Relaxed structures from a DFT study of Ir on Cd's site in Mg3CdTe4 (P-43m)

They can include metastable forms and reference structures, such as a clean host or a free molecule. Learned potentials proposed many of the starting structures, and made any amorphous part.

A periodic cell (Cd5IrMg18Te24, charge +1, atomic moments summing to 1.4 μB), relaxed in r2SCAN+rVV10 with forces of up to 0.14 eV/Å left:
48
Lattice="6.4584 -6.4584 6.4584 6.4584 -6.4584 -6.4584 6.4584 12.9167 0" pbc="T T T"
Ir 6.457 -6.457 -6.431
Te 8.028 -4.893 -5.079
Te 11.336 4.901 -5.082
Te 11.301 -1.625 -4.829
Te 8.067 1.629 -4.828
Mg 9.669 -6.504 -3.329
Mg 6.441 -3.252 -3.321
Mg 12.929 3.254 -3.327
Mg 9.701 6.506 -3.326
Mg 9.685 0.003 -3.244
Te 11.211 -4.85 -1.691
Te 4.848 -4.839 -1.687
Te 8.109 -1.707 -1.697
Te 11.265 1.709 -1.698
Te 8.158 4.85 -1.692
Te 14.527 4.835 -1.692
Te 14.48 -1.622 -1.615
Te 4.893 1.623 -1.609
Te 1.557 -1.559 -1.353
Te 17.812 1.56 -1.345
Mg 16.064 -3.291 -0.083
Mg 3.307 3.292 -0.081
Cd 6.46 -6.462 0.006
Cd 12.851 -6.436 -0.003
Mg 9.675 -3.262 0.01
Cd 6.518 -0.073 -0.006
Cd 12.854 0.07 -0.01
Mg 9.696 3.263 0.009
Cd 6.523 6.435 -0.001
Mg 3.308 -3.306 0.057
Mg 16.064 3.307 0.063
Te 11.27 -1.633 1.612
Te 8.098 1.638 1.613
Te 11.215 -8.045 1.685
Te 8.084 -4.853 1.679
Te 4.89 -1.708 1.674
Te 14.479 1.707 1.673
Te 11.288 4.852 1.679
Te 8.157 8.05 1.684
Mg 12.925 -3.2 3.217
Mg 9.684 0.002 3.206
Mg 6.44 3.203 3.217
Mg 9.657 -6.424 3.349
Mg 6.501 -3.283 3.337
Mg 12.87 3.281 3.337
Mg 9.718 6.426 3.347
Te 8.082 -1.593 4.846
Te 11.29 1.592 4.849

A periodic cell (Cd5IrMg18Te24, charge +3), relaxed in r2SCAN+rVV10:
48
Lattice="6.4584 -6.4584 6.4584 6.4584 -6.4584 -6.4584 6.4584 12.9167 0" pbc="T T T"
Ir 12.9 6.463 -6.435
Te 7.927 -4.986 -5.002
Te 11.425 4.979 -4.999
Te 11.259 -1.691 -4.839
Te 8.097 1.669 -4.841
Mg 9.675 -0.012 -3.294
Mg 9.747 -6.576 -3.203
Mg 6.336 -3.178 -3.212
Mg 12.987 3.16 -3.221
Mg 9.613 6.544 -3.211
Te 11.224 -4.815 -1.686
Te 8.111 -1.689 -1.718
Te 11.244 1.654 -1.707
Te 8.134 4.791 -1.68
Te 14.481 -1.608 -1.613
Te 4.884 1.584 -1.614
Te 14.55 4.789 -1.65
Te 11.255 8.094 -1.639
Te 17.888 1.465 -1.455
Te 1.464 -1.46 -1.449
Mg 16.074 -3.276 -0.123
Mg 3.298 3.269 -0.142
Cd 12.877 -6.373 -0.013
Mg 9.685 -3.219 -0.014
Cd 6.551 -0.061 -0.013
Cd 12.819 0.036 -0.005
Mg 9.675 3.192 -0.011
Cd 6.485 6.354 -0.006
Cd 12.908 6.441 -0.017
Mg 16.095 3.264 0.092
Mg 9.71 9.627 0.091
Te 11.242 -8.042 1.634
Te 8.075 -4.84 1.596
Te 4.86 -1.678 1.633
Te 11.257 -1.635 1.634
Te 8.104 1.609 1.637
Te 14.489 1.665 1.647
Te 11.279 4.819 1.604
Te 8.106 8.029 1.645
Mg 9.698 -6.345 3.215
Mg 6.563 -3.219 3.214
Mg 12.903 -3.219 3.206
Mg 9.684 -0.011 3.239
Mg 6.459 3.199 3.203
Mg 12.791 3.205 3.231
Mg 9.66 6.333 3.221
Te 8.048 -1.606 4.864
Te 11.308 1.586 4.874

A periodic cell (Cd5IrMg18Te24, charge -1, atomic moments summing to 1.4 μB), relaxed in r2SCAN+rVV10:
48
Lattice="6.4584 -6.4584 6.4584 6.4584 -6.4584 -6.4584 6.4584 12.9167 0" pbc="T T T"
Te 7.916 -4.995 -5.019
Te 11.451 4.999 -5.019
Te 11.27 -1.651 -4.833
Te 8.095 1.653 -4.832
Mg 9.597 -6.438 -3.335
Mg 6.478 -3.31 -3.333
Mg 12.889 3.314 -3.334
Mg 9.77 6.443 -3.335
Mg 12.903 -3.237 -3.22
Mg 9.685 0.003 -3.232
Mg 6.464 3.241 -3.221
Te 4.842 -4.841 -1.651
Te 11.226 -4.844 -1.669
Te 8.083 -1.678 -1.674
Te 11.288 1.681 -1.673
Te 8.144 4.845 -1.67
Te 14.532 4.838 -1.653
Te 14.536 -1.65 -1.61
Te 4.835 1.652 -1.608
Te 1.678 -1.673 -1.49
Te 17.708 1.66 -1.476
Mg 9.631 -9.632 0.044
Cd 6.459 -6.46 0.005
Cd 12.881 -6.452 -0.005
Mg 9.658 -3.256 0.017
Cd 6.458 -0.041 -0.012
Cd 12.915 0.041 -0.013
Mg 9.711 3.258 0.016
Cd 6.491 6.45 -0.002
Mg 9.745 9.627 0.048
Mg 16.21 -3.162 0.056
Mg 3.158 3.164 0.055
Te 11.275 -1.628 1.621
Te 8.094 1.633 1.623
Te 11.259 -8.055 1.676
Te 8.077 -4.839 1.693
Te 4.856 -1.655 1.676
Te 14.512 1.66 1.674
Te 11.29 4.844 1.691
Te 8.11 8.057 1.679
Mg 9.685 0.003 3.242
Mg 9.648 -6.482 3.333
Mg 6.423 -3.277 3.335
Mg 12.941 3.278 3.332
Mg 9.726 6.489 3.338
Te 8.098 -1.627 4.849
Te 11.274 1.629 4.854
Ir 12.925 6.447 6.155

A periodic cell (Cd5IrMg18Te24, charge -3), relaxed in r2SCAN+rVV10:
48
Lattice="6.4584 -6.4584 6.4584 6.4584 -6.4584 -6.4584 6.4584 12.9167 0" pbc="T T T"
Te 11.379 4.918 -4.916
Te 7.903 -5.017 -4.772
Mg 9.707 -6.507 -3.323
Mg 6.428 -3.197 -3.328
Mg 9.73 -0.031 -3.312
Mg 12.873 3.291 -3.302
Mg 9.778 6.426 -3.294
Mg 6.527 3.255 -3.23
Te 11.314 -4.84 -1.695
Te 14.551 -1.67 -1.674
Te 8.08 -1.584 -1.684
Te 11.297 1.623 -1.662
Te 4.788 -4.773 -1.637
Te 4.973 1.657 -1.624
Te 14.584 4.771 -1.638
Te 8.122 4.888 -1.63
Te 17.678 1.515 -1.444
Te 8.006 11.235 -1.422
Mg 2.648 2.676 -0.43
Cd 6.482 -6.436 -0.112
Mg 9.739 -3.177 -0.13
Cd 12.985 0.019 -0.022
Mg 9.724 3.262 -0.025
Mg 9.781 -9.625 0.078
Cd 12.811 -6.516 0.085
Mg 3.285 -3.164 0.099
Mg 16.216 -3.161 0.059
Cd 6.388 -0.108 0.092
Cd 6.37 6.405 0.076
Te 8.15 -4.765 1.438
Te 4.663 4.681 1.503
Te 14.566 -4.81 1.6
Te 11.307 -1.617 1.613
Te 8.108 1.669 1.586
Te 11.333 4.854 1.624
Te 8.076 8.056 1.646
Te 14.558 1.651 1.658
Te 11.121 -7.927 1.821
Te 4.99 -1.807 1.831
Mg 6.404 3.277 3.139
Mg 9.714 0.07 3.206
Mg 12.99 3.297 3.281
Mg 9.736 6.498 3.256
Mg 9.151 -6.044 3.719
Mg 6.845 -3.747 3.708
Te 8.106 -1.471 4.81
Te 11.302 1.665 4.824
Ir 7.256 -5.643 5.59

A periodic cell (Cd5IrMg18Te24, charge -2, atomic moments summing to 0.7 μB), relaxed in r2SCAN+rVV10:
48
Lattice="6.4584 -6.4584 6.4584 6.4584 -6.4584 -6.4584 6.4584 12.9167 0" pbc="T T T"
Te 11.368 4.919 -4.951
Te 7.808 -5.101 -4.888
Mg 9.673 -6.521 -3.361
Mg 6.402 -3.228 -3.359
Mg 9.724 -0.045 -3.321
Mg 12.839 3.284 -3.319
Mg 9.768 6.409 -3.307
Mg 6.521 3.269 -3.219
Te 11.268 -4.845 -1.734
Te 8.081 -1.642 -1.72
Te 11.277 1.625 -1.665
Te 14.551 4.787 -1.662
Te 4.799 -4.798 -1.649
Te 14.543 -1.654 -1.645
Te 4.973 1.657 -1.593
Te 8.136 4.881 -1.616
Te 11.223 -11.215 -1.429
Te 1.714 -1.677 -1.402
Mg 2.659 2.664 -0.423
Cd 6.462 -6.455 -0.091
Mg 9.742 -3.184 -0.113
Cd 12.965 0.049 -0.01
Mg 9.725 3.253 0.002
Mg 9.686 -9.536 0.145
Cd 12.796 -6.467 0.052
Mg 16.187 -3.177 0.072
Cd 6.452 -0.123 0.064
Cd 6.396 6.384 0.095
Mg 3.359 -3.254 0.173
Te 8.138 -4.78 1.46
Te 4.661 4.668 1.5
Te 14.538 -4.817 1.614
Te 11.304 -1.616 1.618
Te 8.114 1.649 1.612
Te 14.536 1.68 1.696
Te 11.335 4.863 1.672
Te 8.097 8.038 1.695
Te 11.138 -7.893 1.822
Te 5.018 -1.782 1.828
Mg 6.408 3.283 3.142
Mg 9.741 0.067 3.23
Mg 9.762 6.496 3.334
Mg 12.98 3.326 3.35
Mg 9.324 -6.12 3.594
Mg 6.789 -3.584 3.586
Te 8.125 -1.482 4.853
Te 11.322 1.665 4.866
Ir 7.183 -5.725 5.435

A periodic cell (Cd5IrMg18Te24, atomic moments summing to 2.2 μB), relaxed in r2SCAN+rVV10:
48
Lattice="6.4584 -6.4584 6.4584 6.4584 -6.4584 -6.4584 6.4584 12.9167 0" pbc="T T T"
Ir 12.914 6.459 -6.453
Te 8 -4.921 -4.914
Te 11.368 4.923 -4.913
Te 11.271 -1.652 -4.836
Te 8.098 1.653 -4.837
Mg 9.658 -6.478 -3.26
Mg 6.447 -3.258 -3.262
Mg 12.922 3.258 -3.263
Mg 9.713 6.482 -3.26
Mg 9.685 0.002 -3.248
Te 11.254 -4.834 -1.66
Te 8.094 -1.657 -1.667
Te 11.278 1.657 -1.664
Te 8.119 4.834 -1.663
Te 4.809 -4.804 -1.625
Te 14.535 -1.628 -1.628
Te 4.838 1.627 -1.626
Te 14.562 4.805 -1.628
Te 1.542 -1.542 -1.53
Te 17.827 1.545 -1.53
Mg 9.709 -9.709 0.013
Cd 6.458 -6.459 -0.008
Cd 12.894 -6.448 0.001
Mg 9.686 -3.232 -0.005
Mg 16.166 -3.199 -0.004
Cd 6.469 -0.035 -0.004
Cd 12.906 0.032 -0.004
Mg 3.205 3.199 -0.004
Mg 9.686 3.233 -0.005
Cd 6.479 6.444 0.001
Mg 9.661 9.711 0.013
Te 8.093 -4.828 1.633
Te 11.279 -1.625 1.626
Te 8.092 1.627 1.627
Te 11.278 4.83 1.632
Te 11.261 -8.078 1.655
Te 4.838 -1.661 1.657
Te 14.532 1.664 1.657
Te 8.109 8.08 1.653
Mg 12.916 -3.222 3.225
Mg 9.686 0.002 3.236
Mg 6.453 3.223 3.225
Mg 9.658 -6.452 3.268
Mg 6.467 -3.264 3.266
Mg 12.903 3.266 3.267
Mg 9.712 6.455 3.266
Te 8.085 -1.629 4.837
Te 11.287 1.629 4.838

A periodic cell (Cd5IrMg18Te24, charge +2, atomic moments summing to 0.7 μB), relaxed in r2SCAN+rVV10:
48
Lattice="6.4584 -6.4584 6.4584 6.4584 -6.4584 -6.4584 6.4584 12.9167 0" pbc="T T T"
Te 7.951 -5.039 -5.046
Te 11.409 5.048 -5.042
Te 11.265 -1.665 -4.836
Te 8.103 1.667 -4.836
Mg 9.723 -6.546 -3.263
Mg 6.409 -3.247 -3.293
Mg 9.685 0.002 -3.259
Mg 12.958 3.248 -3.296
Mg 9.645 6.551 -3.259
Te 4.842 -4.834 -1.664
Te 11.217 -4.829 -1.68
Te 8.108 -1.708 -1.716
Te 11.266 1.707 -1.714
Te 8.154 4.827 -1.68
Te 14.531 4.831 -1.669
Te 14.471 -1.613 -1.609
Te 4.903 1.612 -1.602
Te 1.619 -1.537 -1.38
Te 17.753 1.54 -1.369
Mg 16.09 -3.244 -0.093
Mg 3.281 3.245 -0.095
Cd 6.46 -6.461 0.008
Cd 12.879 -6.396 -0.006
Mg 9.674 -3.238 0.009
Cd 6.543 -0.071 -0.005
Cd 12.831 0.065 -0.008
Mg 9.698 3.238 0.008
Cd 6.497 6.394 -0.005
Mg 3.344 -3.321 0.101
Mg 16.028 3.323 0.105
Te 11.263 -1.626 1.627
Te 8.106 1.63 1.627
Te 11.251 -8.049 1.654
Te 8.085 -4.847 1.662
Te 4.911 -1.702 1.682
Te 14.457 1.702 1.68
Te 11.286 4.849 1.662
Te 8.121 8.055 1.654
Mg 12.922 -3.203 3.211
Mg 9.685 0.002 3.231
Mg 6.445 3.206 3.21
Mg 9.715 -6.383 3.278
Mg 6.53 -3.278 3.321
Mg 12.839 3.276 3.319
Mg 9.661 6.389 3.279
Te 8.076 -1.606 4.869
Te 11.296 1.606 4.873
Ir 12.915 6.455 6.363

A periodic cell (Cd5IrMg18Te24, charge +2, atomic moments summing to 2.1 μB), relaxed in r2SCAN+rVV10 with forces of up to 0.11 eV/Å left:
48
Lattice="6.4584 -6.4584 6.4584 6.4584 -6.4584 -6.4584 6.4584 12.9167 0" pbc="T T T"
Ir 6.456 -6.455 -6.443
Te 8.002 -4.893 -5.086
Te 11.361 4.905 -5.087
Te 11.309 -1.629 -4.821
Te 8.062 1.633 -4.82
Mg 9.706 -6.509 -3.312
Mg 6.43 -3.231 -3.304
Mg 12.938 3.236 -3.308
Mg 9.663 6.513 -3.309
Mg 9.685 0.002 -3.249
Te 8.065 -8.065 -1.71
Te 4.851 -4.852 -1.703
Te 11.212 -4.829 -1.686
Te 8.112 -1.703 -1.698
Te 11.263 1.704 -1.698
Te 8.158 4.83 -1.687
Te 14.478 -1.604 -1.608
Te 4.896 1.602 -1.603
Te 11.369 -11.348 -1.344
Te 7.994 11.348 -1.348
Mg 16.036 -3.288 -0.08
Mg 3.337 3.289 -0.079
Cd 12.853 -6.41 -0.008
Mg 9.67 -3.25 0.015
Cd 6.547 -0.06 -0.001
Cd 12.828 0.055 -0.006
Mg 9.7 3.25 0.014
Cd 6.524 6.411 -0.005
Cd 12.918 6.455 -0.002
Mg 3.352 -3.32 0.063
Mg 16.018 3.324 0.068
Te 11.262 -1.634 1.63
Te 8.11 1.636 1.632
Te 11.225 -8.057 1.656
Te 8.081 -4.863 1.675
Te 4.902 -1.698 1.665
Te 14.465 1.696 1.663
Te 11.291 4.863 1.675
Te 8.147 8.067 1.656
Mg 12.915 -3.207 3.221
Mg 9.686 0 3.228
Mg 6.452 3.207 3.22
Mg 9.688 -6.417 3.313
Mg 6.522 -3.265 3.315
Mg 12.847 3.259 3.315
Mg 9.684 6.418 3.309
Te 8.079 -1.606 4.881
Te 11.291 1.602 4.883

A periodic cell (Cd5IrMg18Te24, charge -1, atomic moments summing to 1.5 μB), relaxed in r2SCAN+rVV10:
48
Lattice="6.4584 -6.4584 6.4584 6.4584 -6.4584 -6.4584 6.4584 12.9167 0" pbc="T T T"
Ir 6.56 -6.264 -6.29
Te 11.386 4.965 -4.993
Te 8.173 -4.815 -4.78
Te 11.306 -1.608 -4.84
Te 8.121 1.654 -4.82
Mg 12.893 3.334 -3.317
Mg 9.756 6.453 -3.304
Mg 9.712 -6.475 -3.206
Mg 6.472 -3.259 -3.248
Mg 12.903 -3.224 -3.223
Mg 9.707 0.01 -3.222
Mg 6.462 3.234 -3.229
Te 11.306 1.681 -1.666
Te 8.119 4.849 -1.67
Te 4.795 -4.791 -1.625
Te 11.303 -4.831 -1.598
Te 8.097 -1.627 -1.634
Te 14.529 -1.623 -1.632
Te 4.832 1.624 -1.636
Te 14.562 4.807 -1.619
Te 17.82 1.459 -1.509
Cd 6.455 -6.441 -0.012
Mg 9.681 -3.23 0.012
Mg 16.184 -3.169 0.014
Mg 3.16 -3.132 -0.039
Cd 6.447 -0.022 0.023
Cd 12.934 0.057 0.007
Mg 3.24 3.223 0.01
Mg 9.69 3.242 -0.016
Mg 16.194 3.161 -0.024
Cd 6.496 6.499 -0.012
Cd 12.916 -6.477 0.057
Te 11.286 -1.614 1.63
Te 8.091 1.643 1.632
Te 11.269 4.837 1.626
Te 8.113 8.124 1.643
Te 11.246 -8.101 1.673
Te 8.095 -4.829 1.653
Te 4.845 -1.677 1.671
Te 14.536 1.683 1.681
Mg 9.669 -0.008 3.244
Mg 9.61 -6.505 3.313
Mg 6.413 -3.33 3.317
Mg 12.924 3.318 3.298
Mg 9.703 6.485 3.259
Te 8.073 -1.65 4.84
Te 11.268 1.64 4.818
Te 14.363 4.99 4.985

A periodic cell (Cd5IrMg18Te24, charge -2, atomic moments summing to 0.7 μB), relaxed in r2SCAN+rVV10:
48
Lattice="6.4584 -6.4584 6.4584 6.4584 -6.4584 -6.4584 6.4584 12.9167 0" pbc="T T T"
Te 7.914 -5.187 -4.903
Te 11.168 -1.717 -4.84
Te 8.085 1.636 -4.822
Te 11.056 5.045 -4.741
Mg 13.291 3.791 -3.808
Mg 6.413 -3.447 -3.263
Mg 9.673 -6.426 -3.175
Mg 9.741 0.056 -3.187
Mg 9.64 6.691 -3.042
Te 11.405 1.794 -1.816
Te 8.07 -1.672 -1.736
Te 8.107 -8.054 -1.55
Te 11.317 -4.79 -1.604
Te 14.523 -1.636 -1.643
Te 4.844 1.655 -1.629
Te 8.055 4.855 -1.614
Te 17.891 1.471 -1.462
Te 4.656 -4.559 -1.41
Cd 12.872 0.121 -0.104
Mg 16.197 3.135 -0.078
Mg 9.74 3.194 -0.097
Cd 12.809 6.551 -0.067
Cd 12.933 -6.503 -0.003
Mg 9.671 -3.175 -0.021
Cd 6.446 -0.077 -0.024
Mg 16.148 -3.142 0.058
Mg 3.061 3.024 0.073
Cd 6.4 6.433 0.062
Mg 9.08 10.222 0.386
Ir 6.891 11.9 0.49
Te 11.311 -8.154 1.61
Te 8.087 -4.777 1.594
Te 11.284 -1.566 1.602
Te 8.106 1.617 1.586
Te 14.493 1.688 1.637
Te 11.232 4.836 1.595
Te 4.85 -1.613 1.733
Te 8.108 7.95 1.709
Mg 9.769 -6.396 3.129
Mg 12.914 -3.182 3.206
Mg 6.462 3.236 3.189
Mg 12.879 3.298 3.221
Mg 6.376 -3.341 3.312
Mg 9.681 0.015 3.262
Mg 9.794 6.486 3.349
Te 8.059 -7.916 4.637
Te 8.107 -1.689 4.826
Te 11.27 1.676 4.871

A periodic cell (Cd5IrMg18Te24, charge -3), relaxed in r2SCAN+rVV10 with forces of up to 0.11 eV/Å left:
48
Lattice="6.4584 -6.4584 6.4584 6.4584 -6.4584 -6.4584 6.4584 12.9167 0" pbc="T T T"
Ir 13.043 5.397 -5.981
Te 7.821 -5.153 -4.909
Te 8.234 1.723 -4.881
Te 11.195 -1.752 -4.75
Te 10.949 5.091 -4.328
Mg 13.214 3.786 -3.804
Mg 6.512 3.157 -3.283
Mg 9.619 -6.312 -3.16
Mg 6.366 -3.418 -3.245
Mg 9.664 0.068 -3.2
Mg 9.513 6.853 -2.886
Te 11.422 1.669 -1.756
Te 8.032 -1.673 -1.693
Te 8.069 -7.997 -1.558
Te 11.351 -4.787 -1.572
Te 4.791 1.64 -1.612
Te 8.003 4.821 -1.588
Te 14.758 -1.747 -1.538
Te 17.821 1.466 -1.444
Te 4.595 -4.424 -1.323
Mg 17.425 -2.457 -0.348
Mg 9.723 -9.703 -0.086
Cd 12.948 -0.043 -0.125
Mg 9.726 3.144 -0.133
Cd 12.741 6.594 -0.075
Mg 9.663 -3.193 -0.015
Cd 6.359 -0.112 0.008
Mg 3.046 3.036 0.14
Cd 6.358 6.386 0.088
Cd 12.995 -6.42 0.159
Mg 8.83 10.317 0.396
Te 8.033 -4.754 1.617
Te 11.295 -1.636 1.628
Te 8.085 1.577 1.583
Te 14.516 1.664 1.554
Te 11.171 4.832 1.553
Te 11.25 -8.098 1.657
Te 8.051 7.961 1.706
Te 4.708 -1.604 1.755
Mg 12.85 3.202 3.072
Mg 9.629 -6.424 3.224
Mg 9.63 -0.065 3.244
Mg 6.303 -3.314 3.332
Mg 6.575 3.246 3.277
Mg 9.723 6.495 3.321
Te 14.245 4.996 4.62
Te 11.309 1.565 4.764
Te 8.045 -1.695 4.878

A periodic cell (Cd11IrMg36Te48, charge +1, atomic moments summing to 1.4 μB), relaxed in r2SCAN+rVV10:
96
Lattice="6.4584 12.9167 6.4584 6.4584 6.4584 -12.9167 -6.4584 12.9167 -6.4584" pbc="T T T"
Mg 3.246 12.886 -16.117
Te 1.613 17.762 -14.606
Te 4.811 27.421 -14.539
Mg 3.211 16.17 -12.952
Ir 6.453 6.459 -12.906
Cd -0.041 12.952 -12.9
Mg -3.229 16.142 -12.895
Cd 0.003 19.378 -12.922
Cd 6.463 19.383 -12.907
Mg 3.219 22.584 -12.931
Cd 6.456 25.788 -12.902
Mg 3.172 9.744 -12.84
Te 4.827 11.321 -11.288
Te 1.635 14.572 -11.297
Te 8.101 14.571 -11.266
Te -1.629 17.747 -11.281
Te 4.798 17.755 -11.299
Te 1.626 21.009 -11.282
Te 4.809 24.168 -11.279
Te 8.098 27.417 -11.264
Te 8.116 20.991 -11.223
Mg 6.436 9.657 -9.769
Mg 6.475 29.077 -9.754
Mg -0.02 9.699 -9.658
Mg 3.222 12.942 -9.685
Mg 9.67 12.895 -9.7
Mg 0.028 16.178 -9.688
Mg 6.424 16.152 -9.71
Mg 3.219 19.382 -9.679
Mg 0.009 22.61 -9.679
Mg 6.444 22.588 -9.67
Mg 3.229 25.816 -9.685
Mg -3.25 12.949 -9.583
Mg 9.692 19.354 -9.6
Te 4.839 8.069 -8.146
Te 8.076 11.225 -8.146
Te 1.653 11.279 -8.102
Te -1.584 14.561 -8.08
Te 4.82 14.559 -8.089
Te 8.039 17.74 -8.081
Te 1.633 17.768 -8.055
Te 4.787 21.029 -8.068
Te 1.635 24.205 -8.069
Te 8.064 24.199 -8.068
Te 4.816 27.507 -8.133
Te 11.354 20.931 -7.858
Mg 3.252 9.671 -6.487
Cd 6.454 12.886 -6.493
Mg 9.618 16.084 -6.53
Mg -3.165 16.204 -6.517
Cd 0.035 6.417 -6.438
Mg -3.169 9.624 -6.361
Cd 0.053 12.917 -6.445
Mg 3.23 16.15 -6.446
Cd 0.011 19.416 -6.417
Cd 6.408 19.382 -6.445
Mg 3.209 22.619 -6.412
Te -4.884 14.467 -5.053
Te 11.359 17.799 -5.067
Te 1.654 8.093 -4.834
Te -1.586 11.282 -4.817
Te 4.832 11.267 -4.836
Te 1.66 14.549 -4.8
Te 8.087 14.527 -4.828
Te -1.619 17.733 -4.804
Te 4.81 17.741 -4.796
Te 8.054 21.015 -4.814
Te 4.777 24.233 -4.761
Te 1.622 21.058 -4.73
Mg -3.234 12.9 -3.291
Mg 9.706 19.387 -3.299
Mg 3.258 6.484 -3.229
Mg 0.042 9.689 -3.211
Mg 3.255 12.904 -3.221
Mg 0.011 16.128 -3.212
Mg 6.454 16.132 -3.228
Mg 3.212 19.359 -3.195
Mg 0.041 3.204 -3.136
Mg -0.037 22.631 -3.13
Te -1.659 14.531 -1.662
Te 8.136 17.732 -1.674
Te 1.649 4.868 -1.621
Te -1.638 8.112 -1.649
Te 4.834 8.113 -1.608
Te 1.657 11.291 -1.609
Te 4.834 14.547 -1.614
Te 1.646 17.703 -1.601
Te 4.827 20.987 -1.605
Te 1.553 24.268 -1.363
Cd 0.001 6.509 0.002
Mg 3.25 9.709 0.036
Cd 6.464 12.92 0.024
Mg 3.245 16.119 0.044
Te 4.841 11.308 1.703
Te 8.094 14.541 1.688
Te 4.862 17.687 1.692

A periodic cell (Cd11IrMg36Te48, charge -1, atomic moments summing to 1.4 μB), relaxed in r2SCAN+rVV10:
96
Lattice="6.4584 12.9167 6.4584 6.4584 6.4584 -12.9167 -6.4584 12.9167 -6.4584" pbc="T T T"
Mg 3.235 12.897 -16.131
Mg 3.226 25.826 -16.13
Te 1.629 17.736 -14.577
Te 4.78 20.977 -14.588
Te 4.823 14.559 -14.547
Te 4.811 27.464 -14.541
Mg 3.184 9.732 -12.885
Cd 6.461 12.924 -12.907
Mg 3.213 16.162 -12.929
Cd -0.011 19.368 -12.944
Cd 6.445 19.395 -12.921
Mg 3.212 22.587 -12.943
Cd 6.454 25.833 -12.913
Te 4.817 11.304 -11.262
Te 1.625 14.569 -11.275
Te 8.099 14.564 -11.267
Te -1.637 17.745 -11.277
Te 4.815 17.743 -11.277
Te 1.618 21.004 -11.282
Te 8.096 20.995 -11.261
Te 4.808 24.177 -11.293
Te 8.094 27.442 -11.255
Mg 6.487 9.593 -9.801
Mg 6.42 29.151 -9.796
Mg -0.022 9.695 -9.668
Mg 3.227 12.935 -9.68
Mg -0.016 16.148 -9.669
Mg 6.463 16.162 -9.674
Mg 3.217 19.378 -9.679
Mg 0.007 22.611 -9.672
Mg 6.452 22.599 -9.681
Mg 3.239 25.843 -9.687
Mg -3.277 12.882 -9.591
Mg 9.729 19.418 -9.592
Te 4.821 8.094 -8.12
Te 8.066 11.239 -8.137
Te 1.642 11.284 -8.088
Te -1.636 14.558 -8.071
Te 4.824 14.564 -8.081
Te 1.624 17.747 -8.075
Te 8.09 17.741 -8.072
Te 4.8 21.02 -8.075
Te 1.637 24.218 -8.073
Te 8.049 24.225 -8.081
Te 4.822 27.522 -8.132
Te 11.258 21.035 -7.951
Mg 3.246 9.673 -6.469
Cd 6.489 12.91 -6.477
Cd 6.415 25.876 -6.465
Mg -3.187 9.636 -6.416
Cd -0.001 12.911 -6.45
Mg -3.309 16.069 -6.407
Mg 3.228 16.151 -6.443
Mg 9.764 16.221 -6.412
Cd -0.015 19.373 -6.419
Cd 6.457 19.386 -6.447
Mg 3.215 22.615 -6.42
Te -5.002 14.367 -5.025
Te 11.463 17.917 -5.031
Te 1.651 8.087 -4.814
Te -1.612 11.269 -4.798
Te 4.837 11.284 -4.828
Te 1.643 14.545 -4.807
Te 8.119 14.562 -4.841
Te -1.666 17.712 -4.82
Te 4.821 17.743 -4.805
Te 1.613 21.017 -4.786
Te 8.074 21.025 -4.794
Te 4.809 24.231 -4.802
Mg -3.323 12.941 -3.339
Mg 9.78 19.342 -3.341
Mg 3.231 6.45 -3.203
Mg 0.024 9.688 -3.21
Mg 3.252 12.917 -3.215
Mg -0.022 16.13 -3.222
Mg 6.486 16.148 -3.225
Mg 3.216 19.371 -3.207
Mg -0.034 3.176 -3.135
Mg 0.039 22.655 -3.126
Te 8.153 17.745 -1.672
Te 1.638 4.823 -1.615
Te 4.825 8.105 -1.614
Te 1.657 11.288 -1.611
Te 4.846 14.557 -1.618
Te 1.626 17.715 -1.621
Te 4.849 20.967 -1.614
Te 1.666 24.175 -1.482
Mg 3.257 9.714 0.047
Mg 3.237 16.138 0.03
Mg 9.679 16.137 0.011
Cd 6.501 19.33 0
Cd 6.471 12.93 0.053
Te 4.843 11.302 1.698
Te 8.104 14.557 1.685
Te 4.854 17.722 1.657
Ir 6.46 12.916 6.151
